| compound | space group | case | functional | result |
|---|---|---|---|---|
| (10-10) Ni16Zr3Y5As12 surface | P-62m, no. 189 | Ni termination above As | DFT (r2SCAN) | outward shift δz of outer Ni atoms with respect to mid-slab -0.56 Å |
| SrZnAsF | P4/nmm | (100) surface, ending in SrZnAsF over SrZnAsF | DFT (r2SCAN) | outward shift δz of outer Sr atoms with respect to mid-slab -0.20 Å; outward shift δz of outer Zn atoms with respect to mid-slab -0.28 Å; outward shift δz of outer As atoms with respect to mid-slab 0.11 Å; outward shift δz of outer F atoms with respect to mid-slab 0.05 Å |
| (001) Sn2Au3Sb2 surface | C2/m, no. 12 | Sb termination above Au | r2SCAN+rVV10 | outward shift δz of outer Sb atoms with respect to mid-slab -0.61 Å |
| (10-12) CuBaP surface | P6_3/mmc, no. 194 | CuP termination above 2 Ba | DFT (r2SCAN) | outward shift δz of outer Cu atoms with respect to mid-slab -0.37 Å; outward shift δz of outer P atoms with respect to mid-slab -0.22 Å |
| (101) FeTaGe surface | Pnma, no. 62 | TaGe termination above Ta | DFT (r2SCAN) | outward shift δz of outer Ta atoms with respect to mid-slab -0.44 Å; outward shift δz of outer Ge atoms with respect to mid-slab 0.28 Å |
| (010) Y3Ge4 surface | Cmcm, no. 63 | a half layer of Ge termination above Y | DFT (r2SCAN) | outward shift δz of outer Ge atoms with respect to mid-slab -0.48 Å |
| (201) MnMo2B2 surface | P4/mbm, no. 127 | B termination above Mo | DFT (r2SCAN) | outward shift δz of outer B atoms with respect to mid-slab -0.10 Å |
| (110) grossite calcium dialuminate surface | - | O termination above Al | DFT (r2SCAN) | outward shift δz of outer O atoms with respect to mid-slab 0.03 Å |
| (10-10) Mo2K3Br9 surface | P6_3/m, no. 176 | a half layer of KBr termination above Br | r2SCAN+U+rVV10 | outward shift δz of outer Br atoms with respect to mid-slab -0.02 Å; outward shift δz of outer K atoms with respect to mid-slab -0.48 Å |
| (100) Al21Pd8 surface | I4_1/a, no. 88 | a half layer of Al termination above Al and Al | DFT (r2SCAN) | outward shift δz of outer Al atoms with respect to mid-slab -0.42 Å |
| (0001) Al4AuSrGe2 surface | R-3m, no. 166 | a half layer of Sr termination above Ge | DFT (r2SCAN) | outward shift δz of outer Sr atoms with respect to mid-slab -0.33 Å |
| (001) AuBiOTe surface | P4/nmm, no. 129 | a half layer of Au termination above Te | DFT (r2SCAN) | outward shift δz of outer Au atoms with respect to mid-slab -1.61 Å |